Simulation summary

| compound | space group | method | formation energy per atom [eV atom⁻¹] |
|---|---|---|---|
| In3AuSb4 | I-42m, tetragonal | r²SCAN | -0.09 |
| KAgZn3O4 | Cm, monoclinic | r²SCAN | -1.31 |